Compound, System, Theory, Remark, Electron barrier shift ΔΦe at the upper interface (nonstoichiometric minus stoichiometric) [eV]
Ru(0001)/w-AlN(0001)/Ru(0001) junction in short circuit, "8 cation planes thick, hcp Ru strained to fit the film, abrupt single-domain model, with 1 N added for each outermost cation at its top interface, polarized away from the top interface", TASK on r2SCAN+rVV10 geometries, not checked against measurements; sensitive to the k-mesh in the reference capacitor, 0.32
a shorted capacitor of polar (Pca21) HfO2 (111) between Ru(0001) electrodes, "6 cation planes thick, hcp Ru strained to fit the film, abrupt single-domain model, polarization counted from cubic fluorite, with 1 O added for each outermost cation at its top interface, polarized away from the top interface", LDA on r2SCAN+rVV10 geometries, not checked against measurements, 0.75